With DD-r2SCANH with spin-orbit coupling, we obtain for magnesium indium telluride in No. 82 a DD-r²SCANH Eg(min. direct) − Eg(fundamental) of 0.00 eV.
With DD-r2SCANH with spin-orbit coupling, we obtain for Be2GeSiP4 in No. 82 a DD-r²SCANH Eg(min. direct) − Eg(fundamental) of 0.43 eV.
Calculations on BaLu2Se4 in No. 62 with DD-r2SCANH with spin-orbit coupling yield a DD-r²SCANH Eg(min. direct) − Eg(fundamental) of 0.00 eV.
Calculations on TiSi2O6 in No. 15 with DD-r2SCANH yield a DD-r²SCANH Eg(min. direct) − Eg(fundamental) of 0.03 eV.
Calculations on Li3HoP2 in No. 164 with DD-r2SCANH (remark: 4f levels left out) yield a DD-r²SCANH Eg(min. direct) − Eg(fundamental) of 1.02 eV.
Calculations on BaCaGaF7 in No. 14 with DD-r2SCANH with spin-orbit coupling yield a DD-r²SCANH Eg(min. direct) − Eg(fundamental) of 0.00 eV.
Calculations on CdZn3Se4 in P-43m with DD-r2SCANH with spin-orbit coupling yield a DD-r²SCANH Eg(min. direct) − Eg(fundamental) of 0.00 eV.
Calculations on Sr2ZnMoO6 in I4/m with DD-r2SCANH with spin-orbit coupling yield a DD-r²SCANH Eg(min. direct) − Eg(fundamental) of 0.19 eV.